{"formula": "gaseous AuBr⁺", "case": "doublet, cation of: gold monobromide", "xc": "ωB97X-D3(BJ)", "internuclear separation R(Au–Br) [Å]": 2.368}